Simulation summary

## Sr3BiN (P63/mmc), at 600 K
r2SCAN+rVV10 results
median speed (heat carriers along the worst direction): 1.4 km/s
median lifetime (heat carriers along the worst direction): 5.3 ps

## Li₂O₂ (C2/m)
r2SCAN results
electronic permittivity: 2.68
ionic permittivity: 3.87
refractive index: 1.64
birefringence: 0.280
reflectance below the gap: 0.058
electronic polarisability: 3.01 Å³ per formula unit